We ran DD-PBE0 on HSE06 geometries on a complex of a substitutional Ga impurity at the Si site and a substitutional O impurity at the C site in 4H-SiC (4H polytype, charge 0, spin 1/2, on the hexagonal site of Si and the quasi-cubic site of C, about C1 symmetry, nucleus: Si with 4 C at 1.84 to 1.89 Å, 3.15 Å from the atom with the most spin) (remark: the isotropic part lacks core polarization) and found that its ²⁹Si Fermi contact term is -78.6 MHz and its anisotropic ²⁹Si hyperfine constant b (A∥ = a + 2b) is -1.53 MHz.